Computed values

r²SCAN+U predicts that Mg8V5O16 in P1 (remark: the magnetic order is undecided) has a total magnetic moment per atom of 0.00 Bohr magnetons per atom.

r²SCAN+U predicts that tetragonal La2Cu2MgO6 in I4/mmm has a total magnetic moment per atom of 0.00 Bohr magnetons per atom.

DFT-r2SCAN gives monoclinic Ni3Pt2B2 in C2/c a total magnetic moment per atom of 0.00 Bohr magnetons per atom.

DFT-r2SCAN predicts that painite (CaAl9ZrO15(BO3)) has a total magnetic moment per atom of 0.00 Bohr magnetons per atom.

r²SCAN+rVV10 predicts that NiAs-type TiSb in P63/mmc (remark: the magnetic order is undecided) has a total magnetic moment per atom of 0.00 Bohr magnetons per atom.

r²SCAN+rVV10 gives orthorhombic rubidium tetraselenotungstate (Rb2WSe4) in Pnma a total magnetic moment per atom of 0.00 Bohr magnetons per atom.

DFT-r2SCAN predicts that kappa-phase Hf9Mo4Fe (remark: the magnetic order is undecided) has a total magnetic moment per atom of 0.08 Bohr magnetons per atom.

DFT-PBEsol gives hexagonal AlZr4N3 in P63/mmc a total magnetic moment per atom of 0.00 Bohr magnetons per atom.

DFT-r2SCAN gives orthorhombic MoCoB2 in Pnma (remark: the magnetic order is undecided) a total magnetic moment per atom of 0.00 Bohr magnetons per atom.

r²SCAN+rVV10 gives tetragonal CaCdZn2Se4 in I-4 a total magnetic moment per atom of 0.00 Bohr magnetons per atom.

r²SCAN+rVV10 predicts that AgCuSnTe3 in Cc has a total magnetic moment per atom of 0.00 Bohr magnetons per atom.

r²SCANh predicts that tetragonal CuIn2AsTe2 in I-4m2 has a total magnetic moment per atom of 0.00 Bohr magnetons per atom.

r²SCAN+rVV10 gives hexagonal Sc5Pt3 in P63/mcm a total magnetic moment per atom of 0.00 Bohr magnetons per atom.

vdW-DF3-opt2 predicts that cubic Pb3CdSe4 in Pm-3m has a total magnetic moment per atom of 0.00 Bohr magnetons per atom.

r²SCAN+U gives clinopyroxene magnesium metagermanate in C2/c a total magnetic moment per atom of 0.00 Bohr magnetons per atom.

HSEsol gives monoclinic Ca2Ti3O8 in C2/m a total magnetic moment per atom of 0.00 Bohr magnetons per atom.

r²SCAN+rVV10 gives ε-indium monoselenide a total magnetic moment per atom of 0.00 Bohr magnetons per atom.

r²SCANh predicts that Dy2Mo3O12 in P-421m (remark: 4f moments left out) has a total magnetic moment per atom of 0.00 Bohr magnetons per atom.

DFT-r2SCAN gives hexagonal Hf5Sn3O in P63/mcm a total magnetic moment per atom of 0.00 Bohr magnetons per atom.

DFT-r2SCAN predicts that cubic La2InTe in Fm-3m has a total magnetic moment per atom of 0.15 Bohr magnetons per atom.

DFT-r2SCAN predicts that tetragonal Cs3MnBr5 in I4/mcm (remark: the magnetic order is undecided) has a total magnetic moment per atom of 0.00 Bohr magnetons per atom.

r²SCAN+rVV10 predicts that orthorhombic Pr2Zn3Ge6 in Cmcm (remark: 4f moments left out) has a total magnetic moment per atom of 0.00 Bohr magnetons per atom.

DFT-r2SCAN predicts that tetragonal Li4IrO5 in I4/m has a total magnetic moment per atom of 0.00 Bohr magnetons per atom.

r²SCAN+D4 predicts that tetragonal LaZrIr in P4/nmm has a total magnetic moment per atom of 0.00 Bohr magnetons per atom.